Calculated properties

crystal & symmetry & theory & average volume per atom [Å3/atom] \\
\hline
monoclinic InAu₂SnBi & C2/m, No. 12 & GGA-PBEsol & 24.6 \\
monoclinic C₂H₁₀N₂OSe₃W & P2₁/c, No. 14 & r2SCAN+D3(BJ) & 12.2 \\